First-principles data

Task: estimate the r²SCAN+rVV10 result for gadolinium incorporated on the germanium sublattice in ordered GeSe0.75S0.25 in P-1 (an ordered alloy, on the 2i site with 1 S + 2 Se neighbours at a mean 2.53 Å).
Answer: distance from the Gd atom to its nearest neighbour, S (charge +1) 2.80 Å and displacement of the Gd atom from the lattice site (charge +1) 0.55 Å